- SiHI3 on Si-terminated C54-TiSi2(111): detailed balance with unit sticking on optB88-vdW//rev-vdW-DF2 (remark: the same calculation in rev-vdW-DF2 missed its lab check on binding energies; some starts fell apart, so it may be short-lived) log10 k_des(200 °C) in s⁻¹ 9.9, log10 k_des(300 °C) in s⁻¹ 11.1, log10 k_des(400 °C) in s⁻¹ 11.9
- the gas-phase dissociative electron attachment e⁻ + GeH(OH)2 → Ge(OH)2 + H⁻: r²SCAN-D4//ωB97X-D3(BJ) (remark: not checked against measurements) thermodynamic threshold (T = 0 K) 0.52 eV
- Mo (space group Im-3m, No. 229), solute element Cu at the (110)-oriented free surface, unreconstructed vicinal (5 4 -1) surface, steps along [1-11], terrace width 11.5 Å, one Cu per 8.1 Å of step length, relative to Cu substituting for a surface-layer Mo atom at the terrace center: RPBE on rescaled PBEsol geometries (remark: not checked against measurements) site energy for substitution of a step-edge Mo atom -0.29 eV, site energy for substitution of a top-layer Mo atom at the foot of the step 0.62 eV, site energy E_site as an adatom attached to the step edge (bulk reference for the extra host Mo atom) -0.30 eV, terrace adatom site energy E_site (bulk reference for the extra host Mo atom) 0.14 eV
- gaseous Zr(CH2SiMe3)Cl3, name: trichloro(trimethylsilylmethyl)zirconium: ωB97X-D3(BJ) Hirshfeld partial charge on zirconium 0.64 e, Hirshfeld charge on the trimethylsilylmethyl ligand -0.09 e, Hirshfeld (stockholder) charge of each Cl atom -0.18 e
- the first intermediate in the aqueous cleavage of the Hf-O bond of HfF3-OSi(OH)3 (a cluster model of a silicate of Hf) by F⁻, 3 further explicit waters, etchant at 1 mol/L, a path on which the metal first binds the new group; at this point: with the bond whole and a new group other than water on the metal: ωB97M-V/SMD//B3LYP-D4 Wiberg bond order (WBO) of the hafnium–oxygen bond to the leaving group 0.70, IAO partial charge of the central Hf 1.84 e, IAO charge on the leaving O -0.99 e
- Si(100)-(2×1):H with one H on each dimer atom, etch step (*Si)2(*SiH)SiH + HF(g) → (*Si)(*SiH)SiHF + *SiH (HF breaking the Si-Si back bond), 1.18 nm² surface cell: rev-vdW-DF2//r²SCAN+rVV10 (remark: r2SCAN+rVV10 missed its lab check on barriers) ΔE‡ relative to the adsorbed state 1.53 eV, energy of the transition state relative to the isolated reactants 1.34 eV, E_b,rev 1.77 eV, overall activation energy, taken as the largest climb from any state to a later one 1.53 eV
- an adlayer of atomic Br on Al-terminated Al3Ti(110), 1.4 nm² cell: rev-vdW-DF2 (remark: not checked against measurements) average formation energy per adsorbate at a coverage of 0.7 nm⁻², relative to gas-phase Br2 -1.98 eV, average formation energy per adsorbate at a coverage of 2.9 nm⁻², relative to gas-phase Br2 -1.99 eV, average formation energy per adsorbate at a coverage of 4.3 nm⁻², relative to gas-phase Br2 -1.99 eV
- alpha-quartz SiO2, F_O-H_i, charge 0, atom: Si with 1 H at 1.44 Å and 3 O at 1.60 to 1.63 Å, 1.4 Å from the defect: PBEsol ΔSCF on r²SCAN geometries (remark: such values missed their lab check; the frozen core may make Si's shifts 10 to 20% too large) Si 2p binding energy shift with respect to the pristine bulk -0.91 eV